DFT results

1. a-Si₃N₄ with 4.3 NH₂/nm² and 4.3 NH/nm², reaction WF6 → WF5* + F* at a full inhibitor layer of acetic acid (bound by AcOH + NH2* → C2H3O2* + NH3; 4.3 per nm²), less one molecule per cell,, supercell area of 1.16 nm²: HSE06-D3(BJ)//r2SCAN+rVV10 (remark: not checked against measurements; its edge-sharing tetrahedra may be unusually reactive; one patch of a glass that a learned potential made; the slab has a lower form) transition-state energy relative to the separated reactants -0.11 eV, activation barrier from the adsorbed state 0.59 eV, TS energy on the inhibited surface relative to that on the uninhibited surface, each at its best site 0.39 eV, final-state energy with products adsorbed, relative to reactants at infinite separation -1.02 eV
2. amorphous SiO₂ surface with an OH density of 4.1 nm⁻², reaction O-[C3H9Si]* + Hf(MeCp)2Me(OMe) → O-Hf(MeCp)2(OMe)* + [C3H9Si]Me (Hf(MeCp)2Me(OMe) = methoxo(methyl)bis(methylcyclopentadienyl)hafnium) at a full inhibitor layer of (dimethylamino)trimethylsilane (bound by SiMe3(NMe2) + H* → SiC3H9* + C2H7N; 2.8 per nm²), less one molecule per cell,, supercell area of 1.45 nm²: optB88-vdW//r2SCAN+rVV10 (remark: not checked against measurements; an unconfirmed saddle; one patch of a glass that a learned potential made; the slab has a lower form) transition-state energy relative to the separated reactants 1.10 eV, activation barrier from the adsorbed state 2.37 eV
3. bare (100) face of TiN, reaction [C6H6N]* + MoO2Cl2 → Cl* + [C6H6N]MoO2Cl at a full inhibitor layer of aniline (bound by aniline → C6H6N* + ½ H2; 4.5 per nm²), supercell area of 1.78 nm²: optB88-vdW//r2SCAN+rVV10 (remark: not checked against measurements; from a constrained structure, not a true saddle; the top may be a constrained point on the way into the layer) transition-state energy relative to the separated reactants 1.09 eV
4. clean (110) facet of W, reaction Ru(EtCp)2 → C14H17Ru* + H* (by C-H scission; Ru(EtCp)2 = bis(ethylcyclopentadienyl)ruthenium) at a full inhibitor layer of butanal (bound by butanal → C4H7O* + ½ H2; 4.0 per nm²), supercell area of 1.48 nm²: optB88-vdW//r2SCAN+rVV10 (remark: not checked against measurements) transition-state energy relative to the separated reactants 1.53 eV, activation barrier from the adsorbed state 2.41 eV, TS energy on the inhibited surface relative to that on the uninhibited surface, each at its best site 4.65 eV, final-state energy with products adsorbed, relative to reactants at infinite separation 0.83 eV